Computed values

[r2SCAN+rVV10] As substituting for Si at the coincidence interface of tetragonal MoSi2(110) with bilayer graphene, solute density one per 0.71 nm², 4:13 coincidence cell, 13.9° rotation, graphene strained by 2.1% and 1.8% (remark: not checked against measurements; an idealized interface, with no sites tried inside the graphene): impurity segregation energy at the most favourable site with respect to a substitutional lattice site in bulk MoSi2 (negative = exothermic) = -0.80 eV
[RPBE] MoSi2 (C11b), (112)[1-10] symmetric tilt GB, Al on Mo site, areal solute density 1/0.82 nm⁻² (remark: not checked against measurements): impurity segregation energy at the most favourable site with respect to a substitutional lattice site in bulk MoSi2 (negative = exothermic) = -1.13 eV